Computed values

Formula  Symmetry  System  Functional  E_opt (lowest bright exciton, band gap from HSE06) [eV]
alpha-Y2Si2O7  P-1  gap: HSE06  the Bethe-Salpeter equation (on r2SCAN's bands, from HSE06's gap)  6.01
O3 Sn2 Sr1  Pcca, #54  gap: HSE06  the Bethe-Salpeter equation (on r2SCAN's bands, from HSE06's gap)  2.70